Calculated properties

formula, symmetry, system, method, remark, result
wurtzite GaN, "P63mc, hexagonal", "N–Fe complex (N(i)–Fe(Ga)), charge +1, spin 5/2, about C1 symmetry, nucleus: Ga with 4 N at 1.89 to 2.09 Å, 3.48 Å from the atom with the most spin", DFT-HSE06, a state with opposed spins is lower; not HSE06's ground state, quadrupole coupling eQVzz/h of ⁶⁹Ga 67.1 MHz; field-gradient asymmetry η 0.16; net spin on the atom (in its Voronoi cell) 0.023 electrons; net s spin on the atom (in its PAW sphere) 0.003 electrons; net p spin on the atom (in its PAW sphere) 0.017 electrons; net d spin on the atom (in its PAW sphere) 0.008 electrons
beta-Ga2O3, C2/m, "Tc on Ga's site, charge +2, spin 1, on the Ga site with 6 O at a mean 2.00 Å, about C1 symmetry, nucleus: Ga with 6 O at 1.91 to 2.16 Å, 3.14 Å from the atom with the most spin", r2SCAN on HSE06 geometries, -, quadrupole coupling eQVzz/h of ⁶⁹Ga 13.4 MHz; net spin on the atom (in its Voronoi cell) 0.010 electrons
corundum (Al2O3), -, "vacancy–Ga complex (VO–GaAl), charge -1, spin 1/2, about C1 symmetry, nucleus: Ga with 3 O at 1.99 to 2.21 Å, part of the defect and with the most spin", r2SCAN on HSE06 geometries, -, quadrupole coupling eQVzz/h of ⁶⁹Ga 60.0 MHz; net spin on the atom (in its Voronoi cell) 0.289 electrons